Simulation summary

Zn3Al2Te6 in Pmm2; HSEsol; heat of formation: -0.55 eV atom⁻¹
RbMn4As3 in P4/mmm; r2SCAN+rVV10; calculated density: 4.96 g/cm³; energy relative to competing phases: -52 meV atom⁻¹; crystal binding energy relative to isolated atoms: 3.54 eV atom⁻¹
LaPtSn in P63mc; r2SCAN; calculated band-gap energy: 0.00 eV
calcium ruthenium arsenide CaRu3As2 in P6/mmm, no. 191; r2SCAN+rVV10; heat of formation: -0.36 eV atom⁻¹
Sr2FeN2 in C2/m; r2SCAN; heat of formation: -0.74 eV atom⁻¹
iron vanadium oxide FeVO3 in Pna2_1, no. 33; r2SCAN+U; volume per atom: 9.8 Å³/atom
ScTi2B2N2 in R-3m; PBE; total magnetic moment per atom: 0.00 Bohr magnetons per atom
intermetallic Ni7Be3Zn2 in P4/mmm, no. 123; r2SCAN; bulk elastic modulus: 192 GPa